First-principles data

Hf2ZrCN2 (space group C2/m), O_N defect, 1 in 10
functional: r²SCAN+rVV10
mean density of states in a window of roughly ±0.4 eV centred on EF: 0.256 states/eV per atom

Zr3Pd2In (space group P4/mmm), (110)-oriented surface, 8.9 Å film
functional: DFT (r2SCAN)
mean nearest-neighbor separation: 2.820 Å
separation of the film's two opposite outermost atomic planes: 7.399 Å
shortest nearest-neighbor distance: 2.708 Å

MnAl (space group Pm-3m), (110)-oriented surface, 18.5 Å film
functional: HSE12s
WF: 4.1 eV

V3W (space group P4/mmm), neutral W vacancy, 32-atom cell, W-rich
functional: DFT (PBEsol)
formation energy: 3.4 eV

rutile WO2, (101)-oriented surface, 7.1 Å film
functional: rev-vdW-DF2
remark: doubtful: it includes the strain energy of another functional's geometry
surface energy per unit area: 1.8 J/m²

NbMo2Se6, neutral Nb-on-Mo antisite (site 2 of 2) in a sheet, 27-atom cell
functional: DFT (PBEsol)
mean density of states in a window of roughly ±0.4 eV centred on EF: 0.502 states/eV per atom
net magnetic moment of the simulation cell (spin only): 0.000 μ_B
max. atomic spin moment ms: 0.000 μ_B

SnGe3 (space group R-3)
functional: BLYP
mean density of states in a window of roughly ±0.2 eV centred on EF: 0.226 states/eV per atom

K2Fe2AlGaH12 (space group C2)
functional: DFT-LDA
electron effective mass m*: 1.30 m0

Fe8Ga (space group I4/mmm), neutral Va_Fe defect (8-fold site), 27-atom cell
functional: hybrid DFT (HSE06)
mean density of states in a window of roughly ±0.4 eV centred on EF: 0.364 states/eV per atom
spin polarisation in the vicinity of the Fermi level: -39.55 %
net magnetic moment of the simulation cell (spin only): 65.51 μ_B
max. atomic spin moment ms: 3.151 μ_B

FeB4 (space group P63/mmc), (10-10) surface, 7.4 Å film
functional: PBEsol+DMFT
largest screened d-shell local moment in the paramagnetic phase: 1.151 μ_B
maximum equal-time d-shell moment: 2.011 μ_B
mass enhancement m*/m: 2.033

BaPtGaPbGe (space group Aem2)
functional: DFT (PBEsol)
enthalpy of formation: -0.6 eV atom⁻¹

La4NiPt5Mn2Si8 (space group Fmm2)
functional: SevenNet-l3i5 (machine-learned potential)
VRH shear modulus G: 41.81 GPa
Hill-averaged Young's modulus: 112.2 GPa
maximum phonon frequency at Γ (simulation cell): 354.6 cm-1
ΔE_mix vs. P-4m2 La2Ni3MnSi4 and P-4m2 La2Pt3MnSi4: -9.961 meV per atom
Voigt-Reuss-Hill Poisson ratio ν_VRH: 0.342
longitudinal wave speed cL in a polycrystal: 4.408 km/s

Cd5S3Se2 (space group Immm), neutral S vacancy (site 2 of 2), 30-atom cell, from the pure elements
functional: PET-OMat-S+D3(BJ) (machine-learned potential)
formation energy: 2.5 eV

Co2AlSi2 (space group P-3m1), Pd_Co defect, 1 in 12
functional: hybrid DFT (HSE06)
mean density of states in a window of roughly ±0.4 eV centred on EF: 0.204 states/eV per atom

HfGeO4 (space group I4_1/amd), Ga_Ge defect, 1 in 8
functional: WC
net magnetic moment of the simulation cell (spin only): 0.973 μ_B
max. atomic spin moment ms: 0.121 μ_B

Ag3Cu (space group P-6m2), Pt_Cu defect, 1 in 9
functional: hybrid DFT (HSE06)
remark: doubtful
ΔE_sub: -0.7 eV

Zr2TiRuN4 (space group P21/m)
functional: PET-OMAD-S (machine-learned potential)
volume per atom: 11 Å³ per atom

MoCu3Se4 (space group P-43m), P_Se defect, 1 in 16
functional: MACE-MPA-0 (machine-learned potential)
ΔE_sub: 0.7 eV

MgY2Se3, (001) slab, about 9 Å thick (on the ordered crystal's own axes)
functional: DFT (PBEsol)
mean density of states in a window of roughly ±0.2 eV centred on EF: 0.538 states/eV per atom

Ru4IrNi2 (space group P3m1), Mn substituting for Ni (site 4 of 4), 25% Mn
functional: LDA (VWN)
mean density of states in a window of roughly ±0.4 eV centred on EF: 1.018 states/eV per atom

Ru5Ni (space group R32)
functional: DFT (r2SCAN)
unit cell dimension a: 4.615 Å
lattice parameter c: 12.73 Å

BiIn2SbTe6, neutral Te vacancy (site 5 of 6) in a sheet, 20-atom cell
functional: DFT-LDA
theoretical width of the largest electronic gap close to EF: 0.271 eV
theoretical ε(lowest unoccupied) − ε(highest occupied): 0.271 eV

Ag4GeSb3Te8 (space group R-3m)
functional: DFT (r2SCAN)
unit cell dimension a: 8.562 Å
lattice parameter c: 20.85 Å

Ni4Au2Si7 (space group C2/m), (001)-oriented surface, 7.5 Å film
functional: r²SCAN+SOC
WF: 5.1 eV